{"compound": "BeIn₂S₄", "space_group": "I-4", "system": "Zn_In center", "method": "the study of a defect (r²SCAN, against HSE06's band edges, with one trapped carrier's self-interaction removed)", "E_form (mid-gap Fermi level, growth conditions favoring the defect) [eV]": 0.52}
{"compound": "Mg₃RuI₈", "space_group": "P2/m", "system": "Li_Mg center", "method": "the study of a defect (r²SCAN+rVV10, against HSE06's band edges)", "E_form (mid-gap Fermi level, growth conditions favoring the defect) [eV]": -0.78}